r2SCAN-L gives Nb4MnRu [Pmmn] (remark: doubtful: it includes the strain energy of another functional's geometry) a ΔEf of -0.13 eV atom⁻¹.

r2SCAN meta-GGA predicts that Gd4BiSbS4 [P4/mmm] has a ΔEf of -1.51 eV atom⁻¹.

DFT (PBEsol) gives Li3NbS2Se2 [Cc] a ΔEf of -1.04 eV atom⁻¹.

r2SCAN meta-GGA gives Na6CdSn2 [C2/m] a ΔEf of -0.24 eV atom⁻¹.

HSE06 hybrid DFT gives SnTaNbTe6 [Cm] (remark: doubtful: it includes the strain energy of another functional's geometry) a ΔEf of -0.36 eV atom⁻¹.

PET-OMat-S (machine-learned potential) gives MoSeTe [P6_3mc] (remark: doubtful: it includes the strain energy of another functional's geometry) a ΔEf of -0.45 eV atom⁻¹.

N12 gives Ba2SrAl2SnO9 [P-3m1] a ΔEf of -2.40 eV atom⁻¹.

r2SCAN meta-GGA predicts that Pd4Al [I4/m] has a ΔEf of -0.52 eV atom⁻¹.